Simulation summary

We ran r2SCAN+rVV10 on the band of the rock of CH3 bonded to N (mixed with the Hf-N stretch of N bonded to two C and Hf; skeletal bend at N bonded to two C and two Ru; the 4th highest in wavenumber of 4 such; 2 modes per cell) at the reacting site after the step Hf(NMe2)4 → Hf(NMe2)3* + NMe2* on bare (0001)-oriented Ru (cell area 1.0 nm²) (remark: such values missed their lab check in r2SCAN+rVV10; the product may have lower forms) and found that its ω_harm (intensity-weighted mean) is 520 1/cm and its harmonic wavenumber ν̃ of the deuterated analogue (D instead of H) is 450 1/cm.

When the band of the bend of OH bonded to Hf (one mode per cell) at the reacting site before the step O-H* + RuCp2 → O-Ru(C5H5)* + CpH on hydroxylated m-HfO2(-111) with 2.3 terminal and 2.3 bridging OH groups per nm² (cell area 1.3 nm²) is calculated with PBEsol (remark: such values missed their lab check in r2SCAN+rVV10), the wave number (harmonic) is 686 1/cm.